PbSn$_{4}$GeTe$_{6}$ (C2/m, no. 12)
functional: r2SCAN
mixing energy relative to Sn$_{2}$GeTe$_{3}$ and Sn$_{2}$PbTe$_{3}$ in the P-3m1 structure: 6.831 meV/atom